Calculated properties

r2SCAN predicts that CoPdSb$_{4}$ (space group P2/m) has a reflectance at a wavelength of 450 nm of 59 %, a reflectance at a wavelength of 550 nm of 58 %, a reflectance at a wavelength of 633 nm of 61 % and a reflectance at a wavelength of 650 nm of 60 %.
r2SCAN predicts that Ru$_{2}$GaAl (space group P4/mmm) has a reflectance at a wavelength of 450 nm of 40 %, a reflectance at a wavelength of 550 nm of 24 %, a reflectance at a wavelength of 633 nm of 45 % and a reflectance at a wavelength of 650 nm of 55 %.
r2SCAN predicts that YbNiCu$_{4}$ (space group F$\bar{4}$3m) has a reflectance at a wavelength of 450 nm of 51 %, a reflectance at a wavelength of 550 nm of 71 %, a reflectance at a wavelength of 633 nm of 70 % and a reflectance at a wavelength of 650 nm of 67 %.
r2SCAN predicts that Mg3ZnIn12 (space group P4/mmm) has a reflectance at a wavelength of 450 nm of 91 %, a reflectance at a wavelength of 550 nm of 92 %, a reflectance at a wavelength of 633 nm of 92 % and a reflectance at a wavelength of 650 nm of 91 %.
r2SCAN gives Co$_{2}$NiAl$_{3}$ (space group P4/mmm) a reflectance at a wavelength of 450 nm of 40 %, a reflectance at a wavelength of 550 nm of 44 %, a reflectance at a wavelength of 633 nm of 46 % and a reflectance at a wavelength of 650 nm of 46 %.
r2SCAN gives Y3Zn9In2 (space group Immm) a reflectance at a wavelength of 450 nm of 54 %, a reflectance at a wavelength of 550 nm of 57 %, a reflectance at a wavelength of 633 nm of 60 % and a reflectance at a wavelength of 650 nm of 61 %.
r2SCAN gives ScZr3C2S2 (space group P3m1) a reflectance at a wavelength of 450 nm of 40 %, a reflectance at a wavelength of 550 nm of 37 %, a reflectance at a wavelength of 633 nm of 39 % and a reflectance at a wavelength of 650 nm of 41 %.
r²SCAN+rVV10 predicts that LaSbTe (space group I4/mmm) has a reflectance at a wavelength of 450 nm of 35 %, a reflectance at a wavelength of 550 nm of 28 %, a reflectance at a wavelength of 633 nm of 29 % and a reflectance at a wavelength of 650 nm of 32 %.
r2SCAN gives La$_{2}$RuZn$_{2}$ (space group C2/m) a reflectance at a wavelength of 450 nm of 57 %, a reflectance at a wavelength of 550 nm of 57 %, a reflectance at a wavelength of 633 nm of 58 % and a reflectance at a wavelength of 650 nm of 58 %.
r2SCAN gives ScZrNiIr (space group F$\bar{4}$3m) a reflectance at a wavelength of 450 nm of 36 %, a reflectance at a wavelength of 550 nm of 38 %, a reflectance at a wavelength of 633 nm of 46 % and a reflectance at a wavelength of 650 nm of 49 %.
r2SCAN predicts that EuAg$_{5}$ (space group P6/mmm) has a reflectance at a wavelength of 450 nm of 69 %, a reflectance at a wavelength of 550 nm of 77 %, a reflectance at a wavelength of 633 nm of 79 % and a reflectance at a wavelength of 650 nm of 80 %.
r2SCAN predicts that SrCa$_{2}$Pd$_{7}$B$_{2}$ (space group R$\bar{3}$m) has a reflectance at a wavelength of 450 nm of 50 %, a reflectance at a wavelength of 550 nm of 57 %, a reflectance at a wavelength of 633 nm of 56 % and a reflectance at a wavelength of 650 nm of 57 %.
r2SCAN gives Sc$_{2}$NiAs (space group Amm2) a reflectance at a wavelength of 450 nm of 46 %, a reflectance at a wavelength of 550 nm of 50 %, a reflectance at a wavelength of 633 nm of 48 % and a reflectance at a wavelength of 650 nm of 47 %.
r2SCAN gives maucherite (Ni$_{11}$As$_{8}$) a reflectance at a wavelength of 450 nm of 47 %, a reflectance at a wavelength of 550 nm of 54 %, a reflectance at a wavelength of 633 nm of 58 % and a reflectance at a wavelength of 650 nm of 59 %.
r2SCAN gives MgHf$_{2}$C (space group P6$_{3}$/mmc) a reflectance at a wavelength of 450 nm of 36 %, a reflectance at a wavelength of 550 nm of 48 %, a reflectance at a wavelength of 633 nm of 51 % and a reflectance at a wavelength of 650 nm of 54 %.
r2SCAN predicts that NiPd (space group Pmma) has a reflectance at a wavelength of 450 nm of 61 %, a reflectance at a wavelength of 550 nm of 63 %, a reflectance at a wavelength of 633 nm of 66 % and a reflectance at a wavelength of 650 nm of 67 %.
r2SCAN predicts that Hf$_{3}$NiIr$_{2}$Ga$_{2}$Al (space group Amm2) has a reflectance at a wavelength of 450 nm of 49 %, a reflectance at a wavelength of 550 nm of 47 %, a reflectance at a wavelength of 633 nm of 54 % and a reflectance at a wavelength of 650 nm of 54 %.
r2SCAN gives V2Co3Rh3 (space group Pmmm) a reflectance at a wavelength of 450 nm of 68 %, a reflectance at a wavelength of 550 nm of 68 %, a reflectance at a wavelength of 633 nm of 68 % and a reflectance at a wavelength of 650 nm of 68 %.
r2SCAN gives Y3HfRu4 (space group P4/mmm) a reflectance at a wavelength of 450 nm of 37 %, a reflectance at a wavelength of 550 nm of 44 %, a reflectance at a wavelength of 633 nm of 49 % and a reflectance at a wavelength of 650 nm of 50 %.
r2SCAN gives CaCu$_{5}$ (space group P6/mmm) a reflectance at a wavelength of 450 nm of 56 %, a reflectance at a wavelength of 550 nm of 64 %, a reflectance at a wavelength of 633 nm of 65 % and a reflectance at a wavelength of 650 nm of 69 %.
r2SCAN gives Pd6AgAl (space group P4/mmm) a reflectance at a wavelength of 450 nm of 60 %, a reflectance at a wavelength of 550 nm of 62 %, a reflectance at a wavelength of 633 nm of 64 % and a reflectance at a wavelength of 650 nm of 64 %.
r2SCAN gives Y$_{3}$AgIn$_{2}$ (space group P4/mmm) a reflectance at a wavelength of 450 nm of 57 %, a reflectance at a wavelength of 550 nm of 56 %, a reflectance at a wavelength of 633 nm of 57 % and a reflectance at a wavelength of 650 nm of 56 %.
r2SCAN predicts that Ba$_{2}$SrAg$_{6}$ (space group P6/mmm) has a reflectance at a wavelength of 450 nm of 54 %, a reflectance at a wavelength of 550 nm of 61 %, a reflectance at a wavelength of 633 nm of 60 % and a reflectance at a wavelength of 650 nm of 60 %.
r²SCAN+rVV10 predicts that La$_{4}$IrTeSe$_{2}$ (space group P2/m) has a reflectance at a wavelength of 450 nm of 34 %, a reflectance at a wavelength of 550 nm of 28 %, a reflectance at a wavelength of 633 nm of 22 % and a reflectance at a wavelength of 650 nm of 23 %.
r2SCAN predicts that Ag$_{5}$Ga$_{2}$Sn (space group Immm) has a reflectance at a wavelength of 450 nm of 76 %, a reflectance at a wavelength of 550 nm of 77 %, a reflectance at a wavelength of 633 nm of 78 % and a reflectance at a wavelength of 650 nm of 78 %.
r2SCAN gives Zr$_{2}$NbIn (space group P4/mmm) a reflectance at a wavelength of 450 nm of 55 %, a reflectance at a wavelength of 550 nm of 49 %, a reflectance at a wavelength of 633 nm of 47 % and a reflectance at a wavelength of 650 nm of 48 %.
r²SCAN+rVV10 predicts that SrZn$_{3}$As$_{3}$ (space group P6$_{3}$/m) has a reflectance at a wavelength of 450 nm of 31 %, a reflectance at a wavelength of 550 nm of 21 %, a reflectance at a wavelength of 633 nm of 16 % and a reflectance at a wavelength of 650 nm of 15 %.
r2SCAN predicts that La$_{2}$CoIrN (space group P4/mmm) has a reflectance at a wavelength of 450 nm of 51 %, a reflectance at a wavelength of 550 nm of 56 %, a reflectance at a wavelength of 633 nm of 56 % and a reflectance at a wavelength of 650 nm of 55 %.
r2SCAN gives La$_{2}$Pd$_{4}$Sn$_{3}$Ge (space group P$\bar{4}$m2) a reflectance at a wavelength of 450 nm of 32 %, a reflectance at a wavelength of 550 nm of 53 %, a reflectance at a wavelength of 633 nm of 55 % and a reflectance at a wavelength of 650 nm of 56 %.
r2SCAN predicts that NbIrGe (space group Pnma) has a reflectance at a wavelength of 450 nm of 51 %, a reflectance at a wavelength of 550 nm of 55 %, a reflectance at a wavelength of 633 nm of 55 % and a reflectance at a wavelength of 650 nm of 55 %.
r2SCAN predicts that La$_{2}$Ir$_{2}$Al (space group Immm) has a reflectance at a wavelength of 450 nm of 48 %, a reflectance at a wavelength of 550 nm of 44 %, a reflectance at a wavelength of 633 nm of 47 % and a reflectance at a wavelength of 650 nm of 48 %.
r²SCAN+rVV10 predicts that K2TeCl5 (space group Cmcm) has a reflectance at a wavelength of 450 nm of 10 %, a reflectance at a wavelength of 550 nm of 34 %, a reflectance at a wavelength of 633 nm of 36 % and a reflectance at a wavelength of 650 nm of 37 %.